First-principles data

Q: What does PBEsol ΔSCF on r2SCAN+rVV10 geometries give for a surface Hf atom (bonded to 6 O, and to F of the adsorbate; 1.0 Å below the adsorbate-free surface's top heavy atom; one of 3 alike) beside reacted NF3 (split into NO (with O from the slab, with no bond to the surface) and 3 × F (on Hf)) on clean monoclinic HfO₂(-111) surface (surface coverage 0.76 nm⁻²) (remark: its lab check passed, but had no case like this; other products may be lower; less sure for a transition metal in a compound)?
A: The Hf 4f7/2 core-level shift with respect to the substrate line is 0.17 eV.